DFT results

Compound	Space group	Case	Functional	Remark	Surface energy σ [J/m^2]
KGd2H2S2	R-3m, no. 166	(10-14)-oriented surface	DFT-r2SCAN	-	0.7
Be2NiAl2GeO8	P2_1/m, no. 11	(10-1)-oriented surface	r2SCAN+U	-	1.9
YCu3Au2	R3m, no. 160	(02-21)-oriented surface	DFT-r2SCAN	-	1.4
Na6SbP	I4_1/amd, no. 141	(111)-oriented surface	DFT-r2SCAN	perhaps lowered by a distortion	0.4